Task: estimate the harmonic transition-state theory on RPBE//rev-vdW-DF2 result for the elementary step cyclo[CCH₂CH₂CH(O)CHCH₂CH₂CH]* → cyclo[CCH(O)CH₂CH₂CCHCH₂CH₂]* + H* on the Ru(0001) surface.
Answer: lg(k_fwd/s⁻¹) at 200 °C 10.6, lg(k_fwd/s⁻¹) at 300 °C 11.1, lg(k_fwd/s⁻¹) at 400 °C 11.4 and log10 of the reverse reaction rate per site in s⁻¹ at unit coverages and 300 °C 9.2

Task: estimate the harmonic transition-state theory on r2SCAN+rVV10//rev-vdW-DF2 result for CHCHCHCHCHCH* → 2 CHCHCH* on Cu(111) (remark: the same calculation in rev-vdW-DF2 missed its lab check on barriers).
Answer: lg(k_fwd/s⁻¹) at 200 °C -2.8, lg(k_fwd/s⁻¹) at 300 °C 0.0, lg(k_fwd/s⁻¹) at 400 °C 2.0 and log10 of the reverse reaction rate per site in s⁻¹ at unit coverages and 300 °C 8.2

Q: What does harmonic transition-state theory on RPBE//rev-vdW-DF2 give for the reaction Mo((CH3)3CN)(N(CH3)2)2* → Mo((CH3)3CN)(N(CH3)2)* + N(CH3)2* on Mo(110)?
A: The lg(k_fwd/s⁻¹) at 200 °C is 3.5, the lg(k_fwd/s⁻¹) at 300 °C is 5.2, the lg(k_fwd/s⁻¹) at 400 °C is 6.3 and the log10 of the reverse reaction rate per site in s⁻¹ at unit coverages and 300 °C is 2.8.

Task: estimate the harmonic transition-state theory on r2SCAN+rVV10//rev-vdW-DF2 result for the reaction SiHCl2* → SiCl2* + H* on Si-terminated TiSi(210) (axes b < c < a) (remark: the same calculation in rev-vdW-DF2 missed its lab check on barriers).
Answer: lg(k_fwd/s⁻¹) at 200 °C 8.9, lg(k_fwd/s⁻¹) at 300 °C 9.7, lg(k_fwd/s⁻¹) at 400 °C 10.3 and log10 of the reverse reaction rate per site in s⁻¹ at unit coverages and 300 °C 11.1

Q: What does harmonic transition-state theory on RPBE//rev-vdW-DF2 give for the reaction Ti(NH3)CpCl3* → Ti(NH3)CpCl2* + Cl* on N/Ti-terminated TiN(100)?
A: The lg(k_fwd/s⁻¹) at 200 °C is 8.0, the lg(k_fwd/s⁻¹) at 300 °C is 9.0, the lg(k_fwd/s⁻¹) at 400 °C is 9.7 and the log10 of the reverse reaction rate per site in s⁻¹ at unit coverages and 300 °C is 13.1.

Q: What does harmonic transition-state theory on optB88-vdW//rev-vdW-DF2 give for transfer of the CF₃C(O)CC(CF₃)O ligand from adsorbed Rh(CF₃C(O)CC(CF₃)O) to the Rh(111) surface, giving Rh* and CF₃C(O)CC(CF₃)O* (remark: the same calculation in rev-vdW-DF2 missed its lab check on barriers)?
A: The lg(k_fwd/s⁻¹) at 200 °C is 8.3, the lg(k_fwd/s⁻¹) at 300 °C is 9.2, the lg(k_fwd/s⁻¹) at 400 °C is 9.8 and the log10 of the reverse reaction rate per site in s⁻¹ at unit coverages and 300 °C is 11.4.

Q: What does harmonic transition-state theory on RPBE//rev-vdW-DF2 give for CH₂C(O)CHCHCHCH* → CHCHCHCHC(CH)O* + H* on Ir(211)?
A: The lg(k_fwd/s⁻¹) at 200 °C is 5.9, the lg(k_fwd/s⁻¹) at 300 °C is 7.2, the lg(k_fwd/s⁻¹) at 400 °C is 8.1 and the log10 of the reverse reaction rate per site in s⁻¹ at unit coverages and 300 °C is 5.1.

Task: estimate the harmonic transition-state theory on optB88-vdW//rev-vdW-DF2 result for cyclo[C(CH₂CH₃)(SiH)CHCHCHCH]* → EtCp* + SiH* on Ni/Si-terminated NiSi(111) (remark: the same calculation in rev-vdW-DF2 missed its lab check on barriers; the surface itself rearranges).
Answer: lg(k_fwd/s⁻¹) at 200 °C 7.4, lg(k_fwd/s⁻¹) at 300 °C 8.5 and lg(k_fwd/s⁻¹) at 400 °C 9.2

Task: estimate the harmonic transition-state theory on rev-vdW-DF2 result for transfer of one I atom from adsorbed cyclo[C(CH₂CH₃)(SiI₂)CHCHCHCH] to the surface, giving cyclo[C(CH₂CH₃)(SiI)CHCHCHCH]*, on the silicon-terminated (111) facet of CoSi₂ (remark: this method missed its lab check on barriers; the saddle has no imaginary mode on a rigid slab).
Answer: lg(k_fwd/s⁻¹) at 200 °C 12.3, lg(k_fwd/s⁻¹) at 300 °C 12.3, lg(k_fwd/s⁻¹) at 400 °C 12.3 and log10 of the reverse reaction rate per site in s⁻¹ at unit coverages and 300 °C 8.2

Q: What does harmonic transition-state theory on r2SCAN+rVV10//rev-vdW-DF2 give for dissociation of adsorbed SiCl₂F into SiCl₂* and F* on Si-terminated NbSi₂(10-12) (remark: the same calculation in rev-vdW-DF2 missed its lab check on barriers; the saddle has no imaginary mode on a rigid slab)?
A: The lg(k_fwd/s⁻¹) at 200 °C is 10.1, the lg(k_fwd/s⁻¹) at 300 °C is 10.6, the lg(k_fwd/s⁻¹) at 400 °C is 10.9 and the log10 of the reverse reaction rate per site in s⁻¹ at unit coverages and 300 °C is 11.1.

Task: estimate the harmonic transition-state theory on r2SCAN+rVV10//rev-vdW-DF2 result for the reaction Ti(CH3NCH2)* → Ti* + CH3NCH2* on Si/Ti-terminated Ti5Si3(0001) (remark: the same calculation in rev-vdW-DF2 missed its lab check on barriers; run without spin, with rev-vdW-DF2's change with spin added).
Answer: lg(k_fwd/s⁻¹) at 200 °C 5.5, lg(k_fwd/s⁻¹) at 300 °C 6.7 and lg(k_fwd/s⁻¹) at 400 °C 7.7

Q: What does harmonic transition-state theory on rev-vdW-DF2 give for the reaction AlHI* → AlH* + I* on Al-terminated Al3Ti(110) (remark: this method missed its lab check on barriers)?
A: The lg(k_fwd/s⁻¹) at 200 °C is 11.8, the lg(k_fwd/s⁻¹) at 300 °C is 12.0, the lg(k_fwd/s⁻¹) at 400 °C is 12.1 and the log10 of the reverse reaction rate per site in s⁻¹ at unit coverages and 300 °C is 12.6.

Task: estimate the harmonic transition-state theory on RPBE//rev-vdW-DF2 result for dissociation of adsorbed SiH₂F₂ into SiH₂F* and F* on Si-terminated NiSi₂(111).
Answer: lg(k_fwd/s⁻¹) at 200 °C -0.8, lg(k_fwd/s⁻¹) at 300 °C 1.3, lg(k_fwd/s⁻¹) at 400 °C 2.8, log10 of the reverse reaction rate per site in s⁻¹ at unit coverages and 300 °C -2.0 and log10 of the reactive uptake coefficient per gas-surface collision at T = 300 °C -14.8

Q: What does harmonic transition-state theory on r2SCAN+rVV10//rev-vdW-DF2 give for AlH₃(ads) → AlH₂(ads) + H(ads) on Al-terminated θ-phase CuAl₂(001) (remark: the same calculation in rev-vdW-DF2 missed its lab check on barriers; the saddle is mainly another motion than the bond's breaking)?
A: The lg(k_fwd/s⁻¹) at 200 °C is 8.9, the lg(k_fwd/s⁻¹) at 300 °C is 9.7, the lg(k_fwd/s⁻¹) at 400 °C is 10.3, the log10 of the reverse reaction rate per site in s⁻¹ at unit coverages and 300 °C is 11.4 and the log10 of the reactive uptake coefficient per gas-surface collision at T = 300 °C is 0.0.

Task: estimate the harmonic transition-state theory on optB88-vdW//rev-vdW-DF2 result for the reaction Mo(PF3)2* → Mo(PF3)* + PF3* on Si-terminated tetragonal MoSi2(112) (remark: the same calculation in rev-vdW-DF2 missed its lab check on barriers).
Answer: lg(k_fwd/s⁻¹) at 200 °C -0.8, lg(k_fwd/s⁻¹) at 300 °C 1.7, lg(k_fwd/s⁻¹) at 400 °C 3.5 and log10 of the reverse reaction rate per site in s⁻¹ at unit coverages and 300 °C 13.1